Computed values

Within rev-vdW-DF2//r2SCAN+rVV10, the reaction Al* + 3 F* + 2 Hacnac(g) → AlF(acnac)2(g) + 2 HF(g) (acnac = 4-iminopent-2-en-2-olate) at the added Al atom (originally bonded to 5 F) on α-AlF$_{3}$(01-12) decorated with a single added AlF$_{3}$ unit (cell area 1.92 nm²) (remark: r2SCAN+rVV10 missed its lab check on which materials etch) is found to have a net reaction energy per atom removed of 2.16 eV.

Within r2SCAN on HSE06 geometries, Zr on C's site in C (space group Fd-3m) (charge -1, spin 1/2, about D2d symmetry, nucleus: C with 4 C at 1.49 to 1.57 Å, 2.58 Å from the atom with the most spin, mean of 4 alike) is found to have an integrated spin magnetization in the atom's Voronoi volume of 0.006 electrons.

Within rev-vdW-DF2, the band of the O-H stretch of OH bonded to Si (the lower in wavenumber of 2 such; one mode per cell) at the reacting site after the step Zn-O-H* + HfCl4 → Zn-O-HfCl3* + HCl (earlier: ZnMe2 binds at O-H and loses Me as CH4, then H2O replaces the grafted group's Me with OH, releasing CH4) on α-cristobalite SiO$_{2}$(101) surface with 4.9 single silanol groups per nm² (simulation cell of 1.6 nm²) (remark: not checked against measurements; the product may have lower forms) is found to have a per-cell infrared absorption intensity for light polarized normal to the surface of 56 km/mol.

Within r2SCAN ΔSCF, an Al atom (bonded to 5 O at 1.82 to 2.11 Å and 1 N at 2.00 Å; bonded to the added O; 2.0 Å into the amorphous Al2O3 from the electrode's outer plane) at interstitial O (1.9 Å into the amorphous Al2O3 from the electrode's outer plane) in a stack of TiN(001)/a-Al$_{2}$O$_{3}$/TiN(001) stack (remark: atoms' shifts narrowly missed their lab check; one small model of the interface; the stack has a lower, rebuilt form; includes a wider rearrangement of the stack; the frozen core made Al's shifts 12% off in test molecules) is found to have an Al 2p chemical shift relative to the same atom in the absence of the defect of -0.52 eV.

Within harmonic transition-state theory on r2SCAN+rVV10//rev-vdW-DF2, the elementary step SiHCl$_{3}$* → SiHCl$_{2}$* + Cl* on tetragonal MoSi$_{2}$(112) (Si termination) with C$_{6}$H$_{6}$ pre-adsorbed at 1.8 per nm² (A = 1.65 nm²) (remark: the same calculation in rev-vdW-DF2 missed its lab check on clean surfaces' barriers; a lower path may have been missed; the saddle is mainly another motion than the bond's breaking) is found to have a log10 of the forward rate coefficient in s⁻¹ at 200 °C of 6.5, a log10 of the forward rate coefficient in s⁻¹ at 300 °C of 7.5, a log10 of the forward rate coefficient in s⁻¹ at 400 °C of 8.2 and a log10 γ (reaction probability per gas-phase collision with the surface, no blocking by the layer, 300 °C) of -3.4.

Within BEEF-vdW on rev-vdW-DF2 geometries, an ordered monolayer of the thiol C10H5F17S (R-SH → RS* + ½ H2, R = 1H,1H,2H,2H-perfluorodecyl) on bare Ni(111) (2.4 molecules per nm², 1 per cell) (remark: not checked against measurements; uncertain by about 0.2 μB) is found to have a change in the ferromagnetic slab's spin magnetic moment on monolayer formation of -0.7 μB per molecule.

Within r2SCAN on HSE06 geometries, the As–Ga complex (As$_{Ga}$–Ga$_{As}$) in cubic GaAs (charge -1, spin 1/2, about C3v symmetry, nucleus: Ga with 4 As at 2.45 to 2.46 Å, 9.32 Å from the atom with the most spin) (remark: this charge is never the stable one; rough, as it's sensitive to the k-mesh; the isotropic part lacks core polarization; in a test radical the isotropic part was over 25% off the all-electron value) is found to have a Fermi contact term for ⁶⁹Ga of 16.1 MHz and an axial hyperfine coupling constant b of ⁶⁹Ga (with A∥ = a + 2b) of 0.18 MHz.

a Ga vacancy near the interface of pseudomorphic In0.5Ga0.5As on InP(001) (2.3 Å into the In0.5Ga0.5As from interface 1, at a site bonded to 4 As) was studied in HSE06 hybrid DFT (remark: one site in one model; one charge is only metastable; the defect moves or rebonds away from this site; not converged with the cell's size; this method missed its lab check), where its +3/+1 trap level above the In$_{0.5}$Ga$_{0.5}$As valence band edge equals -0.19 eV, its depth of the (+3/+1) level below the In$_{0.5}$Ga$_{0.5}$As conduction band minimum equals 0.70 eV, its +3/+1 trap level above the InP valence band edge equals 0.28 eV, its depth of the (+3/+1) level below the InP conduction band minimum equals 1.04 eV, its +2/+1 trap level above the In$_{0.5}$Ga$_{0.5}$As valence band edge equals -0.54 eV and its depth of the (+2/+1) level below the In$_{0.5}$Ga$_{0.5}$As conduction band minimum equals 1.06 eV.

Within transition-state theory on RPBE with r2SCAN+rVV10's prefactor, a single In adatom at a close-packed step of W(110) (remark: the same calculation in r2SCAN+rVV10 missed its lab check on barriers) is found to have a k$_{hop}$,down per path (T = 25 °C) of 3.4e+06 s⁻¹, a k$_{hop}$,down per path (T = 100 °C) of 5e+07 s⁻¹, a k$_{hop}$,down per path (T = 250 °C) of 1.1e+09 s⁻¹ and a k$_{hop}$,down per path (T = 400 °C) of 6.1e+09 s⁻¹.

Within r2SCAN with semicore states, an In atom (bonded to 6 O at 2.11 to 2.35 Å) in amorphous oxide with a metal composition of In:Ga:Zn = 3:1:1 (melt-quench model no. 7, without defects) (remark: such values missed their lab check, which had only other elements; a learned potential made the glass) is found to have a ¹¹⁵In C_Q of -135 MHz.

Within RPBE on r2SCAN geometries, Sn on Ti's site in amorphous TiB2 (mean over sites) (remark: not checked against measurements; a learned potential made the glass; other atoms move most in some hops; some hops end in hardly any well; some hops differ from the host atom's; sites were chosen for an easy hop of the host's atom) is found to have a ΔE$_{a}$ vs Ti self-diffusion, vacancy hop (barrier difference − binding) of -1.15 eV.

the gas-phase dissociation AlCl2(OSiMe3) → AlCl(OSiMe3) + Cl was studied in CCSD(T)//ωB97X-D3(BJ) (remark: not checked against measurements), where its D_0 equals 5.05 eV.